Calculated properties

## gaseous Rh(acac)(C2H4)2, name: (acetylacetonato)bis(ethylene)rhodium
ωB97X-D3(BJ) results
Hirshfeld charge on the Rh atom: 0.36 e
Hirshfeld charge on the acetylacetonato ligand: -0.23 e
Hirshfeld charge on each ethylene ligand: -0.07 e

## the gas-phase dissociative electron attachment e⁻ + SeHBr → SeBr + H⁻
r2SCAN-D4//ωB97X-D3(BJ) results
remark: not checked against measurements
thermochemical threshold energy at 0 K: 2.23 eV

## the gas-phase reaction SeH(OEt) → SeH(OH) + C2H4
PBE0-D3(BJ) results
magnitude of the transition state's imaginary frequency: 1567 cm-1
C-H distance in the transition state (breaking bond): 1.395 Å
O-C distance in the transition state (breaking bond): 1.905 Å
O-H distance in the transition state (forming bond): 1.239 Å

## gaseous TaCl4(OSiH3)⁻, doublet, anion of: tetrachloro(siloxo)tantalum
ωB97X-D3(BJ) results
largest Cl-Ta-O angle: 122 degrees

## amorphous AlN network, one H2 molecule, at rest in the lowest-energy site of one cell, centered 2.37 Å from the nearest atom of the pristine glass, shortest contact H–N 2.21 Å
r2SCAN+rVV10 results
remark: a learned potential made the glass; for the intact gas, which may also react with the glass
Bader charge of the molecule: -0.07 e
bond length in the molecule: 0.759 Å
largest displacement of an atom of the glass: 0.05 Å
strain energy of the glass: 0.02 eV

## otherwise H-passivated (110) surface of Si, band of the Si-H stretch of SiH bonded to three Si (3 modes per cell) at the reacting site before the step SiHCl3(g) → SiCl3* + H* (at two bonded surface atoms (bare Si and bare Si)), cell area 1.3 nm²
GGA-PBEsol results
harmonic wavenumber (intensity-weighted mean): 2075 cm-1

## C₂H₂* → 2 CH* on B-precovered Ir(111) (23.3 B/nm²), surface cell area 1.03 nm²
r2SCAN+rVV10//rev-vdW-DF2 results
remark: the same calculation in rev-vdW-DF2 missed its lab check on clean surfaces' barriers; the surface itself rearranges; the layer rearranges into a lower form than its reference; the saddle has no imaginary mode on a rigid slab; the layer rearranges into a higher form than its reference, and a lower one may exist; the search may have missed a lower arrangement of the layer
reverse activation barrier from the separately adsorbed products: 2.62 eV

## InP, Mo incorporated on the In sublattice
r2SCAN+rVV10 with HSE06 band edges results
remark: a charge may not be stable
lowest stable charge: -1 e

## clean Si(001) 2×1, reaction GeH4(g) → GeH3* + H* (dissociative adsorption; GeH3 goes to the Ga atom and H to the Si atom) at the two atoms of one dimer (bare Si and bare Ga), 2.36 nm² surface cell
r2SCAN+rVV10 results
remark: not checked against measurements
adsorption energy before reaction (negative if bound): -0.40 eV
reaction energy (from the separated reactants to the product): -1.62 eV

## surface dissociation step CH₂CHCH* + * → CH₂CCH* + H* on Al/Rh-terminated RhAl(110)
harmonic transition-state theory on rev-vdW-DF2 results
remark: this method missed its lab check on barriers
log10 of the forward rate constant in s⁻¹ (200 °C): 5.6
log10 of the forward rate constant in s⁻¹ (300 °C): 6.9
log10 of the forward rate constant in s⁻¹ (400 °C): 7.9
log10 of the backward rate constant in s⁻¹ (300 °C, per site at unit coverages): 2.0

## MoF₅* on the Mo/N-terminated β-Mo₂N(001) surface
RPBE//rev-vdW-DF2 results
remark: the same calculation in rev-vdW-DF2 missed its lab check on binding energies
harmonic free energy of adsorption at 10 Pa (200 °C): -2.38 eV
harmonic free energy of adsorption at 10 Pa (300 °C): -2.06 eV
harmonic free energy of adsorption at 10 Pa (400 °C): -1.74 eV

## In-Zn-O in the amorphous phase (In:Zn at. ratio 1:1), O atom (neighbours In at 2.09 Å (which has 5 O), In at 2.19 Å (6 O), In at 2.28 Å (6 O), In at 2.34 Å (5 O); 2.37 Å from the defect) at an O vacancy (charge +2; the missing O was bonded to 3 In and 1 Zn; nearest metals Zn at 2.1 Å, In at 2.2 Å, In at 2.5 Å, In at 2.7 Å and Zn at 3.4 Å), convolved with a 1 eV broadening function, energies calibrated on the observed peak of ZnO
r2SCAN with a full core hole results
remark: such values missed their lab check; a learned potential made the glass
onset of the O K-edge absorption (where the cross-section reaches 0.25 Mb): 531.23 eV
centroid of the O K-edge absorption (over 528 to 548 eV): 538.16 eV
peak energy of the O K-edge absorption (1st of 3 peaks): 533.5 eV
peak energy of the O K-edge absorption (2nd of 3 peaks): 537.8 eV
peak energy of the O K-edge absorption (3rd of 3 peaks): 545.0 eV

## Li on Ti's site in amorphous TiN, mean over sites
r2SCAN meta-GGA results
remark: not checked against measurements; a learned potential made the glass
substitution energy (against bulk Li and bulk Ti): 1.21 eV

## amorphous InGaZnO4 of low density (4.75 g/cm³), O atom (bonded to 1 Ga and 2 Zn at 1.84 to 2.00 Å), defect-free, quenched sample 8
HSE06 on r2SCAN geometries results
remark: such values missed their lab check; a learned potential made the glass
quadrupole coupling C_Q of ¹⁷O: 4.83 MHz

## gaseous Cd(OH)2⁻, doublet, anion of: dihydroxocadmium
ωB97X-D3(BJ) results
Cd-O distance (center to ligand): 2.122 Å
O-Cd-O angle: 124 degrees

## gas-phase reaction Al(N(CH3)2)2(CH3O) → Al(N(CH3)2)(CH3O) + N(CH3)2
CCSD(T)//PBE0-D3(BJ) results
remark: not checked against measurements
reaction enthalpy at 298 K: 383.1 kJ/mol

## antipolar orthorhombic (Pbca) HfO2 with uncompensated vacancies on 1.56% of the O sites, clamped to the polar phase's (111) plane at +2% biaxial strain, in its own lowest orientation, Hf32O63 cell
r2SCAN+rVV10 results
remark: not checked against measurements
energy relative to the polar Pca21 film: -9.5 meV per formula unit

## Co(0001) (clean surface), ordered monolayer of the phosphonic acid C4H11O3P (R-PO(OH)2 → RPO3* + H2, R = butyl)
optB88-vdW on rev-vdW-DF2 geometries results
remark: this kind of calculation missed its lab check
packing density with the lowest energy per molecule (out of 3.17, 3.81 and 4.76): 4.76 molecules/nm²

## antipolar o-Hf₀.₅Zr₀.₅O₂ (100) film (Pbca, freestanding, 6 cation layers thick), orientation given for a 10.0 Å × 5.2 Å × 5.1 Å cell, alternating hafnium and zirconium planes, biaxial strain ε = +1.5%, bare surfaces
r2SCAN+rVV10 results
remark: not checked against measurements
mean bond length in cation layer 1 (counted from the surface, mean of both faces): 2.080 Å
mean bond length in cation layer 2 (counted from the surface, mean of both faces): 2.149 Å
mean bond length in cation layer 3 (counted from the surface, mean of both faces): 2.155 Å

## single Mo adatom on 1 ML pseudomorphic Ru/Cu(111)
transition-state theory on RPBE results
remark: not checked against measurements; the search for paths was incomplete; a saddle lies slightly off the traced path; the adatom is partly embedded, or the surface buckles under it; the added element's arrangement is assumed; the prefactor is assumed, and may be tenfold off
rate per path of hopping in the easiest direction (25 °C): 2.7e+08 s⁻¹
rate per path of hopping in the easiest direction (100 °C): 2.5e+09 s⁻¹
rate per path of hopping in the easiest direction (250 °C): 3.6e+10 s⁻¹
rate per path of hopping in the easiest direction (400 °C): 1.6e+11 s⁻¹

## isolated Rb⁰–Y⁰ atom pair, lowest-lying state found, unrestricted orbitals
scalar-relativistic r2SCAN results
remark: spin-contaminated, so the true ground state's may differ
net number of unpaired spins (0.3 Å apart): 0.00
net number of unpaired spins (1.2 Å apart): 0.00
net number of unpaired spins (1.3 Å apart): 0.00
net number of unpaired spins (1.4 Å apart): 0.00
net number of unpaired spins (1.5 Å apart): 0.00

## near-interface V_O for SiO₂ on the polar c-plane faces of 4H-SiC, 0.9 Å deep in amorphous SiO₂ measured from interface 1, SiO₂ on the (0001) Si face of 4H-SiC
TASK results
remark: one site in one model; one charge is only metastable; the same calculation in HSE06 missed its lab check
transition level above valence band of 4H-SiC (+2/0): -0.18 eV
transition level above valence band of 4H-SiC (+1/0): -0.55 eV

## molybdenum thermal ALD on the Mo(110) surface by alternating Mo(CH₂CHCHCH₂)₃ and (CH₃)₃CNH₂ pulses, doses: 10 Pa for 2 s then 100 Pa for 10 s, with 5 s purges
a mean-field microkinetic model on r2SCAN+rVV10//rev-vdW-DF2 (worse than guessing on published processes) results
remark: this model missed its lab check; the precursor already loosens a ligand as it lands; the model has no sink for the precursor's carbon, so any that stays limits growth; no growth of Mo, with solid MoC favoured; that may be false, as this functional puts deposition too far uphill
net Mo growth per cycle (100 °C): 0.00 atoms/nm²
net Mo growth per cycle (200 °C): 0.00 atoms/nm²

## methylated amorphous SiO₂ with 2.8 × 10¹⁴ Si-CH₃/cm² and 1.4 × 10¹⁴ OH/cm² (SiOCH model), reaction O-[C3H9Si]* + RuCpEt(CO)2 → O-Ru(C5H5)(CO)2* + [C3H9Si]Et (RuCpEt(CO)2 = dicarbonyl(cyclopentadienyl)(ethyl)ruthenium) at a full inhibitor layer of (dimethylamino)trimethylsilane (bound by SiMe3(NMe2) + H* → SiC3H9* + C2H7N; 0.7 per nm²), 1.45 nm² supercell
ωB97M-V//r2SCAN+rVV10 results
remark: not checked against measurements; a spectator ligand has slipped on or left its metal; one patch of a glass that a learned potential made; the slab may have a lower form
reaction energy (from the separated reactants to the adsorbed products): 1.97 eV
reaction energy (from the separated reactants to the separated products): 2.79 eV

## aqueous-phase reaction of OH⁻ with the hydrogen-terminated Si10 cage that cleaves the SiF-Si bond at a corner representing the (111) surface, plus 3 explicit H2O, etchant conc. 1 M, proceeding associatively
ωB97M-V/SMD//B3LYP-D4 results
remark: this method missed its lab check; no saddle was found, so a constrained structure stands in for it
Gibbs energy of the second transition state relative to the separated reactants (Si-Si breaks, 25 °C): 0.0 kJ/mol

## cubic Al₃Sc (211) (space group Pm-3m), outer planes as cut: AlSc/Al2/AlSc/Al2 at depths of 0.0/0.8/1.7/2.5 Å
optB88-vdW//rev-vdW-DF2 results
remark: not checked against measurements
surface energy (at mid-range chemical potentials): 1.46 J/m2

## clean CoSi₂(111) surface with Si–Co–Si trilayer termination, O atom (bonded to H and C; donating an H bond to O) of intact adsorbed hexafluoroacetylacetone (enol), 0.91 nm⁻² coverage
r2SCAN+rVV10 results
bond length O-H: 0.97 Å
bond length O-C: 1.40 Å
hydrogen-bond length from H to its acceptor (donated to O): 1.90 Å
height above the adsorbate-free surface's top heavy atom: 2.1 Å

## amorphous In-Ga-Zn oxide (In:Ga:Zn = 4:2:3), O atom (neighbours Ga at 1.93 Å (which has 3 O), Ga at 1.96 Å (4 O), Zn at 1.99 Å (4 O), In at 2.26 Å (5 O); 2.81 Å from the defect) at an O vacancy holding one H (charge +1; as H on metal; the missing O was bonded to 1 In, 1 Ga and 2 Zn; nearest metals Ga at 1.7 Å, Zn at 2.1 Å, In at 2.5 Å, Zn at 2.8 Å and Zn at 3.5 Å)
r2SCAN meta-GGA results
remark: not checked against measurements; a learned potential made the glass; without the cell's charged background, about 0.2 eV higher per unit of positive charge; with the core hole its sign may differ
initial-state O 1s binding-energy shift (relative to its element's mean in the defect-free film): 0.68 eV
initial-state O 1s binding-energy shift (relative to the same atom without the defect): 0.67 eV

## rhombohedral Pb₂ZrTiO₆ (space group R3m), Mo incorporated on the Ti sublattice
HSE06 hybrid DFT results
remark: a charge may not be stable; the carriers may be the host's own; a further charge may be stable
lowest stable charge: -2 e

## triclinic IrTe2 (space group P-1), r2SCAN structure, axes a < b < c
GGA-PBEsol results
remark: without dispersion, so weakly bound layers or chains may lie too far apart
product ρλ of resistivity and mean free path (constant mean free path, from the conductivity's mean over directions): 28.2 ×10⁻¹⁶ Ω m²

## AlH(CH₃)₂Cl* dissociation to Al(CH₃)₂Cl* + H* on the (110) face of the γ phase of TiAl, Al-terminated
harmonic transition-state theory on RPBE//rev-vdW-DF2 results
remark: the saddle has no imaginary mode on a rigid slab
log10 of the backward rate constant in s⁻¹ (300 °C, per site at unit coverages): 7.1

## beta-Ga2O3 (space group C2/m), W on Ga's site, charge +2, spin 1/2, on the Ga site with 6 O at a mean 2.00 Å, about Cs symmetry, nucleus: Ga with 4 O at 1.81 to 1.93 Å, 3.4 Å from the atom with the most spin
HSE06 hybrid DFT results
quadrupole coupling eQVzz/h of ⁶⁹Ga: 33.2 MHz
field-gradient asymmetry η: 0.08
net spin on the atom (in its Voronoi cell): 0.000 electrons